Computed values

At the r2SCAN meta-GGA level, Ge substituting for Ga (Ge_Ga) (5-fold site) in Ga2Au2Sr (Cmme) (1 in 12) shows a density of states within about 0.4 eV of the Fermi level of 0.396 states/eV per atom.
According to BEEF-vdW, a neutral Te vacancy (V_Te) in La5Ge2Te (Fmmm) (32-atom cell) has a density of states within about 0.4 eV of the Fermi level of 1.154 states/eV per atom.
According to DFT (PBEsol), a neutral Mn-on-Pd antisite (site 1 of 5) in WMnPd14 (P4/mmm) (32-atom cell) has a density of states within about 0.4 eV of the Fermi level of 1.012 states/eV per atom, a spin polarisation near the Fermi level of 5.20 %, a net spin moment of the cell of 12.4 μB and a largest spin moment on one atom of 3.931 μB.
At the HSE06 hybrid DFT level, As substituting for Mn (As_Mn) in AlB2-type MnB2 (1 in 8) (remark: not the ground state) shows a density of states within about 0.4 eV of the Fermi level of 0.246 states/eV per atom, a spin polarisation near the Fermi level of 10.87 %, a net spin moment of the cell of 26.77 μB and a largest spin moment on one atom of 3.978 μB.
According to DFT-LDA, Hf3Ir5B2 (P4/mbm) has a density of states within about 0.4 eV of the Fermi level of 0.332 states/eV per atom.
According to optB86b-vdW, B2 RuV has a density of states within about 0.4 eV of the Fermi level of 1.662 states/eV per atom.
According to r2SCAN meta-GGA, Si substituting for Ge (Si_Ge) in Fe2ThGe2 (I4/mmm) (1 in 10) has a density of states within about 0.4 eV of the Fermi level of 0.677 states/eV per atom.
At the DFT (PBEsol) level, a neutral Mn vacancy (V_Mn) in a sheet of MnCrSe4 (36-atom cell) shows a density of states within about 0.4 eV of the Fermi level of 0.513 states/eV per atom, a spin polarisation near the Fermi level of 47.86 %, a net spin moment of the cell of 24.74 μB and a largest spin moment on one atom of 2.858 μB.
At the r2SCAN meta-GGA level, Pt substituting for Ag (Pt_Ag) (14-fold site) in Ag3PdLa4 (P4/mmm) (1 in 12) shows a density of states within about 0.4 eV of the Fermi level of 0.877 states/eV per atom.
According to DFT (PBEsol), a neutral Ni vacancy (site 1 of 5) in MnFeNi14 (P4/mmm) (32-atom cell) has a density of states within about 0.4 eV of the Fermi level of 1.285 states/eV per atom, a spin polarisation near the Fermi level of -43.23 %, a net spin moment of the cell of 28.16 μB and a largest spin moment on one atom of 2.995 μB.
At the HSE06 hybrid DFT level, PtNbGe (P2_1/m) shows a density of states within about 0.4 eV of the Fermi level of 0.359 states/eV per atom.
According to r2SCAN meta-GGA, ordered LaCuAl1.5Ga1.5 (C2) has a density of states within about 0.4 eV of the Fermi level of 0.277 states/eV per atom, a shear modulus (Hill average) of 58.25 GPa, a Young's modulus (Hill average) of 143.2 GPa, an energy of mixing from LaCuGa3 and LaCuAl3 in the I4mm structure of -35.27 meV/atom, a Poisson's ratio (Hill average) of 0.229 and a longitudinal speed of sound in a polycrystal of 5.251 km/s.
At the r2SCAN+SOC level, As substituting for Cu in CuO (P42/mmc) (1 in 16) shows a density of states within about 0.4 eV of the Fermi level of 0.595 states/eV per atom.
According to DFT (PBEsol), C11b AlCr2 (I4/mmm) has a density of states within about 0.4 eV of the Fermi level of 0.779 states/eV per atom.
At the DFT-LDA level, Al4Ni3Co3Ta2 (I4/mmm) shows a density of states within about 0.4 eV of the Fermi level of 0.669 states/eV per atom.
According to r2SCAN meta-GGA, Bi substituting for S (site 3 of 4) in ZrVS4 (Pc) (1 in 16) has a density of states within about 0.4 eV of the Fermi level of 0.273 states/eV per atom, a spin polarisation near the Fermi level of 68.96 %, a net spin moment of the cell of 7.011 μB and a largest spin moment on one atom of 1.844 μB.
At the HSE06 hybrid DFT level, PtRu (P4/nmm) shows a density of states within about 0.4 eV of the Fermi level of 0.645 states/eV per atom.
At the MS2 level, Ge substituting for Ga (Ge_Ga) in Al5Ga (P-3m1) (1 in 4) shows a density of states within about 0.4 eV of the Fermi level of 0.405 states/eV per atom.
At the HSE06 hybrid DFT level, a neutral Sn vacancy (V_Sn) in Sn2Al3CoLa3 (P31m) (27-atom cell) shows a density of states within about 0.4 eV of the Fermi level of 0.378 states/eV per atom.
According to r2SCAN meta-GGA, Ir substituting for Si (Ir_Si) in gupeiite (Fe3Si) (1 in 8) has a density of states within about 0.4 eV of the Fermi level of 0.733 states/eV per atom, a spin polarisation near the Fermi level of -43.27 %, a net spin moment of the cell of 55.82 μB and a largest spin moment on one atom of 2.696 μB.
At the rMS-RPBEl level, B2 InY (Pm-3m) shows a density of states within about 0.4 eV of the Fermi level of 0.583 states/eV per atom.
According to vdW-DF-cx, ordered Hf0.5Ti0.5FeIrGa (P-4m2) has a density of states within about 0.4 eV of the Fermi level of 0.356 states/eV per atom.
At the r2SCAN meta-GGA level, Br substituting for S (Br_S) in Sc3Te2S2 (P-1) (1 in 10) shows a density of states within about 0.4 eV of the Fermi level of 0.376 states/eV per atom.
At the DFT-LDA level, P substituting for Si (P_Si) (next to 3 C) in Ge2SiC (Pm) (1 in 6) shows a density of states within about 0.4 eV of the Fermi level of 0.108 states/eV per atom.
At the r2SCAN meta-GGA level, P substituting for Se (3-fold site) in Pt4CuSe8 (R-3m) (1 in 16) shows a density of states within about 0.4 eV of the Fermi level of 0.250 states/eV per atom.
According to HSEsol, Cs substituting for Ba (Cs_Ba) (site 2 of 2) in Nb2ScBa3O9 (P-3m1) (1 in 6) has a density of states within about 0.4 eV of the Fermi level of 0.150 states/eV per atom.
According to DFT-LDA, a neutral native Sc interstitial (Sc_i) in AlScGe (P4/nmm) (24-atom cell) has a density of states within about 0.4 eV of the Fermi level of 0.558 states/eV per atom.
According to DFT-LDA, Ag substituting for Pt (next to 8 Ni and 4 Pt) in Fe3Pt2Pd2Ni3 (P4mm) (25% Ag) has a density of states within about 0.4 eV of the Fermi level of 1.154 states/eV per atom, a spin polarisation near the Fermi level of -41.50 %, a net spin moment of the cell of 22.34 μB and a largest spin moment on one atom of 2.818 μB.
At the rMS-RPBEl level, a neutral Ni vacancy (V_Ni) in GaNi2Ti2 (P4/mbm) (30-atom cell) shows a density of states within about 0.4 eV of the Fermi level of 0.676 states/eV per atom.
According to rVV10, As substituting for S (As_S) (site 6 of 7) in ordered WVS3.5Se0.5 (P3m1) (1 in 21) has a density of states within about 0.4 eV of the Fermi level of 0.316 states/eV per atom, a spin polarisation near the Fermi level of -6.04 %, a net spin moment of the cell of 4.354 μB and a largest spin moment on one atom of 0.776 μB.
At the HSE06 hybrid DFT level, a neutral Al vacancy (V_Al) in AlRu4Ti5 (P4/mmm) (40-atom cell) shows a density of states within about 0.4 eV of the Fermi level of 0.274 states/eV per atom.
At the mTASK level, Ta5ZrC6 (Cmmm) shows a density of states within about 0.4 eV of the Fermi level of 0.267 states/eV per atom.